First-principles data

1. Ge1 Ta2 in I4/mmm, #139: HISS average volume per atom 16.8 Å3/atom
2. hexagonal gadolinium oxide, shear strain of +3.38% between the [1-100] and [0001] directions: MACE-MPA-0 (machine-learned potential) ΔE vs. the undeformed cell 3.283 meV per atom, shear stress 2.162 GPa
3. Ag1 Mg1 Rb1 Te2 in I-4m2, #119: PBEsol directionally averaged long-wavelength refractive index 2.521
4. H1 I1 O1 Sr1 in P63mc, #186: r²SCAN conduction-band effective mass 0.36 mₑ
5. La2 Mg1 O6 Sn1 in R-3, #148, +2.4% [0001] uniaxial strain, lateral dimensions fixed: HISS theoretical direct band gap 7.295 eV, ΔE vs. the undeformed cell 5.850 meV per atom, longitudinal stress in uniaxial tension (+) or compression (−) 5.949 GPa
6. Bi2 In2 O1 S5 in P1, #1, -0.75% isotropic strain within the (010) plane: HSE06 theoretical direct band gap 2.437 eV
7. RaS2 in C2/c, +0.8% biaxial strain in the (001) plane: HISS average volume per atom 32.0 Å3/atom
8. At6 F3 La1 Sc2 in Cm, #8: r2SCAN+D3(BJ) direction-averaged hole mass mh (harmonic mean) 0.459 mₑ
9. Fr1 Hg1 Li1 Se1 Te1 in C2221, #20: PBEsol polycrystalline longitudinal elastic wave velocity vl 2.333 km/s, vt (polycrystal) 1.285 km/s, Debye temperature from elastic constants 135.9 K
10. D022 tantalum trialuminide, +1% isotropic strain within the (001) plane: r²SCAN theoretical bandgap energy 0.00 eV [experimental value: unstrained TaAl3 (I4/mmm): band gap 0 eV (metallic, no gap)]
11. Zn2SeCl2 in P-3m1, on the lattice of Zn2SCl2: HSE06+D3 average nearest-neighbor distance 2.486 Å, average nearest-neighbor distance at the 6-coordinate Se site 2.590 Å
12. S1 Se1 Tl1 Y1 in P-6m2, #187, ε_[0001] = -3.6%, uniaxial: r²SCAN theoretical bandgap energy 1.46 eV
13. BaVN3 in Cmcm, at 8 GPa: HSE06 lowest Γ-point phonon frequency excluding acoustic modes (imaginary reported as negative) -415.3 cm^-1
14. Ca1 Cu1 P1 in P63/mmc, #194: PBEsol density of states within about 0.2 eV of the Fermi energy 0.152 states/eV per atom
15. C2 Ta2 Ti1 W1 in Pm, #6: HSE06 density of states within about 0.2 eV of the Fermi energy 0.212 states/eV per atom
16. Li1 Te2 Ti1 in P-3m1, #164, keeping the LiScTe2 lattice: PBEsol lowest Γ-point phonon frequency excluding acoustic modes (imaginary reported as negative) 96.75 cm^-1